## a single Mo adatom on Cu(111) with Ta in a quarter of its top layer
r²SCAN+rVV10 results
remark: this method missed its lab check on metal adatoms; functionals disagree on its spin; the added element's arrangement is assumed; one such structure, met by chance
adsorption energy from the isolated gas-phase atom, surface-incorporated or rearranged configuration: -4.359 eV